First-principles data

Crystal & System & Method & Remark & Harmonic wavenumber [cm-1] \\
\hline
α-cristobalite SiO2(101) with a single-silanol density of 4.9 nm⁻² & band of the antisymmetric Si-O stretch of O bonded to C and Si (mixed with the O-C stretch of CH3 bonded to O; one mode per cell) at the reacting site after the step O-H* + SiPh(OMe)3 → O-SiPh(OMe)2* + MeOH, A_cell = 1.6 nm² & rev-vdW-DF2 & such values missed their lab check in r2SCAN+rVV10; the product may have lower forms & 778 \\